Crystal & Symmetry & Case & Functional & Calculated band gap [eV] \\
\hline
HgZn3S4 & P3m1 & +2% biaxial strain in the (10-10) plane & DFT (r2SCAN) & 1.14 \\